When the CH3 adsorbate on the Al/Rh-terminated RhAl(110) facet is calculated with rev-vdW-DF2, the zero-point energy change on adsorption is 0.11 eV, the net Bader charge on the adsorbate is -0.50 e, the work function change on adsorption (one adsorbate per 1.01 nm²) is -0.32 eV and the highest harmonic wavenumber of the adsorbate is 2900 cm-1.
We ran rev-vdW-DF2 on SiH(CH3)3 adsorbed on the Ir(111) surface and found that its zero-point energy change on adsorption is -0.04 eV, its net Bader charge on the adsorbate is 0.01 e, its work function change on adsorption (one adsorbate per 1.03 nm²) is -0.24 eV and its highest harmonic wavenumber of the adsorbate is 3019 cm-1.
We ran rev-vdW-DF2 on Al(CH3CH(CH2)CH3)Cl2 adsorbed at the (100) face of RuAl with Al termination and found that its zero-point energy change on adsorption is 0 eV, its net Bader charge on the adsorbate is -0.47 e, its work function change on adsorption (one adsorbate per 1.07 nm²) is 0.52 eV and its highest harmonic wavenumber of the adsorbate is 2991 cm-1.
When Pt(CH3)3Cp adsorbed on Si-terminated PtSi(011) (axes b < a < c) is calculated with rev-vdW-DF2, the zero-point energy change on adsorption is 0.02 eV, the net Bader charge on the adsorbate is 0.04 e, the work function change on adsorption (one adsorbate per 1.58 nm²) is -1.06 eV and the highest harmonic wavenumber of the adsorbate is 3149 cm-1.